Relaxed structures from a DFT study of the C vacancy at the Frank partial of interstitial type in C (Fd-3m)

They can include metastable forms and reference structures, such as a clean host or a free molecule. Learned potentials proposed many of the starting structures, and made any amorphous part.

The defect in the dipole's cell (C623), relaxed in r2SCAN:
623
Lattice="13.1884 -13.3421 0.0001 13.2961 13.3421 0.0001 0 0 10.0687" pbc="T T T"
C 16.673 -8.159 0.001
C 16.702 -6.634 0.022
C 12.285 -6.461 0.007
C 18.185 -6.269 0.041
C 9.331 -6.068 0.004
C 13.764 -5.96 0.018
C 18.213 -4.713 0.049
C 9.315 -4.502 0.027
C 13.777 -4.419 0.041
C 19.696 -4.375 0.037
C 10.797 -3.914 0.043
C 18.29 1.954 0.047
C 15.321 3.929 0.04
C 12.34 4.424 0.045
C 16.799 4.522 0.024
C 12.348 5.965 0.021
C 16.78 6.087 0.002
C 7.926 6.242 0.046
C 13.824 6.47 0.006
C 9.406 6.622 0.028
C 9.432 8.151 0.006
C 15.273 -3.952 0.053
C 19.742 -2.816 0.062
C 15.3 -2.383 0.078
C 10.789 -2.345 0.073
C 7.784 -1.94 0.082
C 16.801 -1.915 0.091
C 12.299 -1.815 0.077
C 16.746 -0.273 0.117
C 12.311 -0.249 0.104
C 13.817 0.259 0.097
C 18.103 0.308 0.076
C 13.827 1.826 0.077
C 9.322 1.92 0.122
C 10.826 2.388 0.091
C 15.334 2.359 0.067
C 6.37 2.738 0.089
C 10.845 3.952 0.062
C 6.424 4.316 0.068
C 7.901 4.682 0.065
C 9.332 0.305 0.186
C 7.853 -0.167 0.292
C 5.327 -0.902 1.01
C 3.871 -0.723 1.077
C 3.861 0.712 1.098
C 22.145 0.726 1.133
C 20.653 0.899 1.093
C 2.526 1.258 1.149
C 12.982 -12.577 1.169
C 15.845 -10.586 1.208
C 11.577 -10.529 1.202
C 13.002 -10.009 1.212
C 8.63 -8.693 1.228
C 13.012 -8.494 1.237
C 10.089 -8.065 1.238
C 14.474 -8.014 1.248
C 7.137 -6.298 1.245
C 7.117 -4.744 1.246
C 4.117 -3.133 1.193
C 21.944 -3.117 1.235
C 23.43 -2.752 1.218
C 5.548 -2.388 1.184
C 23.522 -1.247 1.178
C 22.158 -0.706 1.151
C 24.894 1.276 1.169
C 20.529 2.412 1.2
C 4.154 3.111 1.225
C 21.974 3.148 1.204
C 18.996 4.77 1.249
C 18.974 6.324 1.243
C 16.014 8.08 1.233
C 13.089 8.501 1.236
C 17.471 8.712 1.221
C 13.091 10.016 1.211
C 14.512 10.538 1.195
C 14.478 12.073 1.159
C 13.093 12.584 1.17
C 17.393 -8.731 1.258
C 18.914 -6.863 1.304
C 10.074 -6.533 1.259
C 14.494 -6.492 1.272
C 15.98 -6.064 1.285
C 11.546 -5.961 1.271
C 20.416 -4.959 1.299
C 16.006 -4.513 1.305
C 11.543 -4.414 1.295
C 17.495 -4.116 1.314
C 8.569 -4.031 1.29
C 13.039 -3.892 1.305
C 17.563 -2.5 1.332
C 8.538 -2.416 1.33
C 13.05 -2.337 1.33
C 19.069 -2.345 1.328
C 10.041 -1.83 1.343
C 14.566 -1.838 1.34
C 16.096 1.843 1.338
C 13.081 2.346 1.332
C 17.593 2.429 1.326
C 13.084 3.902 1.308
C 17.551 4.049 1.287
C 8.622 4.087 1.333
C 14.576 4.426 1.294
C 10.111 4.506 1.316
C 5.698 4.928 1.305
C 14.567 5.974 1.27
C 10.132 6.057 1.291
C 11.615 6.494 1.275
C 16.036 6.55 1.256
C 7.2 6.836 1.305
C 11.629 8.017 1.251
C 8.712 8.72 1.263
C 14.574 -0.268 1.365
C 10.067 -0.235 1.406
C 16.088 0.247 1.377
C 11.568 0.275 1.373
C 11.571 1.847 1.35
C 7.087 2.09 1.42
C 8.586 2.496 1.371
C 7.121 0.433 1.664
C 5.729 -0.068 2.159
C 20.227 0.189 2.347
C 4.632 1.046 2.345
C 13.662 -12.065 2.429
C 3.351 -2.728 2.438
C 3.243 -1.242 2.367
C 21.384 -1.041 2.413
C 1.851 -0.753 2.404
C 24.228 -0.748 2.423
C 1.846 0.755 2.411
C 24.227 0.762 2.413
C 22.835 1.253 2.391
C 12.416 12.072 2.431
C 13.706 -10.527 2.464
C 10.859 -10.032 2.465
C 15.151 -10.048 2.473
C 10.835 -8.526 2.49
C 15.191 -8.549 2.502
C 16.674 -8.158 2.519
C 12.286 -7.985 2.501
C 7.871 -6.732 2.504
C 16.704 -6.631 2.541
C 12.288 -6.458 2.524
C 9.332 -6.066 2.522
C 13.767 -5.957 2.535
C 9.316 -4.501 2.544
C 6.381 -4.314 2.493
C 6.321 -2.758 2.479
C 21.234 -2.529 2.494
C 4.862 2.516 2.478
C 22.741 2.743 2.451
C 19.796 2.813 2.5
C 19.737 4.353 2.502
C 16.804 4.521 2.541
C 21.19 5.076 2.494
C 12.348 5.965 2.538
C 16.781 6.087 2.518
C 13.824 6.47 2.523
C 9.406 6.623 2.546
C 18.242 6.759 2.502
C 13.819 7.996 2.499
C 9.431 8.151 2.524
C 18.216 8.294 2.487
C 15.267 8.54 2.486
C 10.911 8.55 2.505
C 15.236 10.044 2.458
C 10.942 10.052 2.478
C 12.384 10.534 2.465
C 18.187 -6.264 2.562
C 18.216 -4.703 2.574
C 13.783 -4.414 2.558
C 19.694 -4.36 2.585
C 10.798 -3.913 2.56
C 15.286 -3.945 2.568
C 19.748 -2.779 2.581
C 15.322 -2.374 2.588
C 10.791 -2.344 2.59
C 7.783 -1.94 2.599
C 16.86 -1.906 2.599
C 12.304 -1.815 2.593
C 16.922 -0.314 2.611
C 12.317 -0.25 2.619
C 13.832 0.258 2.612
C 13.836 1.824 2.592
C 9.323 1.919 2.639
C 18.406 1.989 2.614
C 10.827 2.388 2.608
C 15.346 2.355 2.583
C 6.37 2.738 2.607
C 15.327 3.927 2.556
C 10.845 3.952 2.579
C 6.424 4.316 2.586
C 12.341 4.424 2.562
C 7.9 4.683 2.583
C 7.926 6.244 2.566
C 9.332 0.305 2.703
C 7.853 -0.167 2.809
C 18.677 0.315 2.816
C 5.326 -0.902 3.527
C 3.871 -0.722 3.594
C 22.217 -0.701 3.646
C 3.861 0.713 3.615
C 22.241 0.74 3.632
C 20.814 0.96 3.597
C 12.987 -12.577 3.685
C 15.845 -10.586 3.726
C 11.581 -10.527 3.718
C 13.004 -10.007 3.729
C 8.641 -8.685 3.747
C 4.117 -3.133 3.71
C 23.438 -2.753 3.733
C 5.548 -2.387 3.701
C 23.555 -1.253 3.678
C 2.526 1.258 3.666
C 24.901 1.278 3.684
C 20.578 2.437 3.731
C 4.154 3.112 3.742
C 21.991 3.161 3.728
C 16.014 8.081 3.749
C 17.471 8.712 3.738
C 13.092 10.016 3.727
C 14.513 10.538 3.712
C 14.48 12.073 3.675
C 13.096 12.585 3.685
C 17.394 -8.73 3.776
C 13.014 -8.492 3.754
C 10.094 -8.061 3.756
C 14.476 -8.012 3.765
C 18.914 -6.86 3.823
C 10.077 -6.531 3.776
C 14.497 -6.488 3.789
C 7.137 -6.297 3.763
C 15.983 -6.057 3.803
C 11.548 -5.959 3.788
C 20.415 -4.951 3.824
C 7.117 -4.743 3.764
C 16.012 -4.503 3.823
C 11.545 -4.413 3.811
C 17.502 -4.09 3.838
C 8.57 -4.031 3.807
C 13.042 -3.891 3.821
C 21.945 -3.114 3.753
C 8.538 -2.416 3.846
C 13.055 -2.336 3.843
C 14.577 -1.837 3.849
C 16.114 1.843 3.841
C 13.084 2.345 3.846
C 17.601 2.446 3.845
C 13.085 3.901 3.823
C 17.552 4.058 3.806
C 14.577 4.426 3.809
C 10.111 4.507 3.833
C 18.997 4.776 3.769
C 5.698 4.929 3.823
C 14.567 5.974 3.786
C 10.132 6.057 3.809
C 18.975 6.327 3.763
C 11.615 6.494 3.792
C 16.036 6.55 3.772
C 7.2 6.84 3.826
C 11.63 8.017 3.768
C 13.089 8.501 3.753
C 8.713 8.723 3.782
C 17.555 -2.486 3.867
C 19.042 -2.087 3.911
C 10.042 -1.83 3.859
C 14.599 -0.269 3.86
C 10.068 -0.235 3.922
C 16.15 0.248 3.873
C 11.57 0.275 3.887
C 11.572 1.846 3.865
C 7.086 2.091 3.937
C 8.586 2.496 3.888
C 8.622 4.087 3.851
C 19.05 -0.371 4.21
C 7.12 0.433 4.181
C 5.728 -0.068 4.676
C 20.408 0.103 4.742
C 13.663 -12.065 4.947
C 3.243 -1.242 4.884
C 21.476 -1.031 4.903
C 1.851 -0.753 4.921
C 24.241 -0.748 4.94
C 1.846 0.756 4.929
C 24.244 0.763 4.938
C 4.631 1.046 4.863
C 22.862 1.256 4.914
C 12.424 12.072 4.949
C 13.707 -10.527 4.982
C 10.865 -10.029 4.985
C 15.152 -10.047 4.991
C 10.839 -8.525 5.009
C 15.192 -8.547 5.019
C 16.675 -8.155 5.036
C 12.288 -7.984 5.019
C 7.871 -6.733 5.022
C 12.288 -6.458 5.041
C 9.333 -6.066 5.039
C 6.381 -4.314 5.01
C 6.321 -2.758 4.996
C 3.351 -2.728 4.955
C 21.244 -2.51 5.007
C 4.861 2.516 4.995
C 22.754 2.745 4.973
C 19.794 2.793 5.015
C 19.732 4.346 5.02
C 21.191 5.074 5.012
C 16.78 6.089 5.035
C 13.824 6.47 5.039
C 18.241 6.76 5.02
C 13.819 7.996 5.016
C 9.432 8.153 5.041
C 18.216 8.295 5.005
C 15.267 8.541 5.002
C 10.912 8.551 5.022
C 15.236 10.044 4.975
C 10.946 10.052 4.996
C 12.388 10.534 4.982
C 16.706 -6.627 5.058
C 18.188 -6.256 5.078
C 13.766 -5.957 5.052
C 18.216 -4.69 5.091
C 9.316 -4.501 5.061
C 13.781 -4.416 5.075
C 19.689 -4.326 5.096
C 10.798 -3.913 5.076
C 15.278 -3.947 5.087
C 19.744 -2.738 5.111
C 15.307 -2.38 5.11
C 10.791 -2.344 5.106
C 7.783 -1.94 5.116
C 16.81 -1.913 5.135
C 12.305 -1.815 5.107
C 12.319 -0.25 5.129
C 13.837 0.259 5.121
C 13.835 1.824 5.104
C 18.339 1.976 5.122
C 10.826 2.387 5.124
C 15.344 2.353 5.095
C 6.369 2.738 5.124
C 15.325 3.927 5.07
C 10.845 3.952 5.095
C 6.424 4.317 5.103
C 12.34 4.424 5.078
C 16.801 4.525 5.058
C 7.9 4.684 5.1
C 12.348 5.965 5.054
C 7.925 6.246 5.083
C 9.406 6.624 5.063
C 16.814 -0.292 5.195
C 9.332 0.304 5.219
C 9.322 1.919 5.155
C 7.853 -0.167 5.325
C 18.276 0.19 5.328
C 5.326 -0.901 6.044
C 3.87 -0.722 6.112
C 3.86 0.713 6.133
C 22.232 0.736 6.145
C 20.78 0.919 6.08
C 12.988 -12.577 6.207
C 15.844 -10.585 6.243
C 11.583 -10.528 6.239
C 13.005 -10.007 6.248
C 4.117 -3.133 6.227
C 5.547 -2.387 6.218
C 23.569 -1.252 6.202
C 22.24 -0.702 6.164
C 2.525 1.258 6.185
C 24.904 1.278 6.208
C 20.561 2.41 6.237
C 21.987 3.152 6.243
C 13.092 10.016 6.245
C 14.514 10.538 6.23
C 14.481 12.073 6.195
C 13.098 12.585 6.205
C 8.637 -8.691 6.264
C 17.394 -8.729 6.292
C 13.014 -8.492 6.272
C 10.093 -8.064 6.273
C 14.475 -8.012 6.283
C 18.914 -6.857 6.339
C 10.075 -6.532 6.293
C 14.495 -6.49 6.306
C 7.137 -6.297 6.28
C 15.98 -6.059 6.32
C 11.547 -5.961 6.305
C 20.412 -4.938 6.337
C 7.117 -4.743 6.281
C 16.006 -4.507 6.341
C 11.543 -4.414 6.329
C 8.569 -4.031 6.324
C 13.037 -3.893 6.339
C 21.948 -3.111 6.268
C 23.442 -2.752 6.251
C 4.154 3.112 6.259
C 13.082 3.902 6.339
C 17.543 4.059 6.322
C 14.573 4.427 6.324
C 10.111 4.506 6.349
C 18.994 4.772 6.285
C 5.698 4.931 6.339
C 14.565 5.975 6.302
C 10.132 6.057 6.325
C 18.974 6.325 6.28
C 11.616 6.494 6.309
C 16.034 6.553 6.288
C 7.198 6.847 6.34
C 11.63 8.017 6.285
C 16.013 8.082 6.266
C 13.09 8.501 6.271
C 8.713 8.727 6.297
C 17.471 8.713 6.255
C 17.494 -4.093 6.356
C 17.532 -2.496 6.389
C 8.538 -2.416 6.363
C 13.047 -2.338 6.361
C 19.024 -2.093 6.442
C 10.042 -1.83 6.376
C 14.557 -1.84 6.371
C 14.562 -0.266 6.39
C 10.068 -0.235 6.437
C 16.056 0.245 6.413
C 11.567 0.275 6.401
C 11.57 1.847 6.38
C 16.08 1.846 6.366
C 13.079 2.346 6.361
C 17.577 2.444 6.359
C 8.586 2.495 6.405
C 8.622 4.087 6.367
C 7.086 2.09 6.454
C 18.987 -0.424 6.694
C 7.121 0.432 6.698
C 5.729 -0.068 7.193
C 20.365 0.077 7.222
C 3.242 -1.242 7.403
C 21.459 -1.04 7.406
C 1.85 -0.753 7.441
C 1.845 0.755 7.449
C 4.631 1.046 7.38
C 22.842 1.252 7.433
C 13.661 -12.066 7.468
C 13.706 -10.527 7.501
C 10.861 -10.032 7.503
C 15.151 -10.048 7.509
C 10.836 -8.527 7.526
C 15.191 -8.549 7.536
C 12.286 -7.986 7.536
C 7.869 -6.735 7.539
C 6.381 -4.314 7.527
C 6.321 -2.758 7.513
C 3.351 -2.728 7.473
C 21.239 -2.516 7.521
C 24.238 -0.748 7.464
C 24.232 0.761 7.458
C 4.861 2.516 7.512
C 22.745 2.741 7.491
C 19.783 2.78 7.523
C 19.728 4.339 7.532
C 21.188 5.07 7.528
C 18.24 6.76 7.536
C 13.818 7.996 7.534
C 18.215 8.295 7.521
C 15.267 8.541 7.52
C 10.912 8.551 7.539
C 15.235 10.044 7.494
C 10.946 10.052 7.514
C 12.387 10.534 7.501
C 12.422 12.073 7.471
C 16.674 -8.157 7.553
C 16.704 -6.629 7.575
C 12.286 -6.46 7.559
C 18.186 -6.259 7.594
C 9.331 -6.068 7.556
C 13.763 -5.96 7.57
C 18.212 -4.695 7.607
C 9.315 -4.502 7.578
C 13.776 -4.419 7.592
C 19.686 -4.33 7.612
C 15.271 -3.952 7.605
C 10.796 -3.914 7.594
C 19.736 -2.743 7.634
C 15.293 -2.386 7.629
C 10.788 -2.345 7.623
C 7.784 -1.94 7.634
C 12.297 -1.816 7.626
C 12.306 -0.249 7.648
C 13.804 0.258 7.64
C 13.82 1.827 7.622
C 18.323 1.97 7.625
C 10.826 2.388 7.641
C 15.322 2.362 7.612
C 6.369 2.738 7.64
C 15.316 3.932 7.587
C 10.845 3.952 7.613
C 6.424 4.316 7.619
C 12.34 4.424 7.595
C 16.794 4.529 7.572
C 7.9 4.683 7.615
C 12.348 5.965 7.572
C 16.777 6.09 7.551
C 7.926 6.244 7.597
C 13.823 6.47 7.557
C 9.406 6.623 7.579
C 9.432 8.152 7.557
C 16.791 -1.922 7.653
C 16.773 -0.298 7.71
C 9.332 0.305 7.736
C 9.323 1.919 7.673
C 7.854 -0.167 7.842
C 18.241 0.174 7.814
C 5.326 -0.902 8.561
C 3.871 -0.722 8.629
C 20.745 0.908 8.607
C 12.979 -12.577 8.728
C 4.117 -3.133 8.745
C 5.548 -2.387 8.736
C 23.55 -1.252 8.721
C 22.211 -0.708 8.684
C 3.861 0.712 8.65
C 22.199 0.728 8.665
C 2.525 1.258 8.702
C 24.889 1.276 8.729
C 14.512 10.538 8.748
C 14.477 12.073 8.714
C 13.092 12.585 8.727
C 15.844 -10.586 8.76
C 11.576 -10.53 8.757
C 13.001 -10.009 8.765
C 8.632 -8.695 8.78
C 17.393 -8.731 8.809
C 13.011 -8.494 8.789
C 10.09 -8.066 8.79
C 14.473 -8.014 8.8
C 10.073 -6.534 8.81
C 14.493 -6.492 8.823
C 7.136 -6.299 8.796
C 15.978 -6.062 8.837
C 11.545 -5.962 8.823
C 20.415 -4.961 8.846
C 7.117 -4.744 8.798
C 11.542 -4.415 8.846
C 8.569 -4.032 8.841
C 21.946 -3.117 8.784
C 23.437 -2.754 8.768
C 20.547 2.403 8.751
C 4.154 3.111 8.776
C 21.979 3.147 8.758
C 17.536 4.06 8.831
C 14.573 4.428 8.844
C 18.99 4.77 8.797
C 14.565 5.975 8.821
C 10.132 6.057 8.842
C 18.973 6.324 8.795
C 11.615 6.494 8.827
C 16.035 6.551 8.807
C 11.63 8.017 8.803
C 16.014 8.081 8.785
C 13.089 8.501 8.789
C 8.713 8.72 8.811
C 17.471 8.712 8.772
C 13.091 10.016 8.764
C 18.914 -6.863 8.854
C 16.002 -4.512 8.858
C 17.489 -4.102 8.871
C 13.035 -3.895 8.857
C 17.524 -2.505 8.903
C 8.538 -2.416 8.881
C 13.043 -2.34 8.88
C 10.041 -1.83 8.894
C 14.549 -1.842 8.889
C 14.539 -0.266 8.901
C 16.008 0.246 8.913
C 11.565 0.276 8.923
C 11.569 1.847 8.901
C 16.061 1.851 8.873
C 13.077 2.348 8.882
C 8.586 2.496 8.922
C 17.556 2.457 8.859
C 13.082 3.902 8.858
C 8.622 4.087 8.884
C 10.111 4.506 8.867
C 5.697 4.928 8.855
C 7.2 6.835 8.851
C 19.012 -2.113 8.963
C 10.067 -0.235 8.957
C 7.087 2.09 8.971
C 18.961 -0.432 9.236
C 7.121 0.433 9.216
C 5.729 -0.068 9.71
C 20.315 0.061 9.77
C 3.243 -1.242 9.919
C 21.423 -1.049 9.934
C 4.632 1.046 9.897
C 13.661 -12.066 9.983
C 13.705 -10.528 10.017
C 10.855 -10.036 10.02
C 15.15 -10.049 10.025
C 10.832 -8.529 10.043
C 6.381 -4.314 10.044
C 6.321 -2.758 10.031
C 3.351 -2.728 9.99
C 21.236 -2.535 10.036
C 1.851 -0.753 9.957
C 24.216 -0.748 9.986
C 1.845 0.755 9.964
C 24.208 0.759 9.981
C 22.805 1.245 9.96
C 4.862 2.516 10.029
C 22.733 2.737 10.008
C 19.775 2.78 10.032
C 19.723 4.338 10.045
C 21.185 5.069 10.043
C 18.216 8.294 10.038
C 15.267 8.54 10.038
C 15.235 10.044 10.011
C 10.942 10.053 10.032
C 12.383 10.534 10.019
C 12.409 12.073 9.991
C 15.19 -8.55 10.053
C 12.284 -7.987 10.053
C 7.868 -6.735 10.055
C 18.24 6.758 10.053
C 13.818 7.996 10.051
C 10.911 8.551 10.058
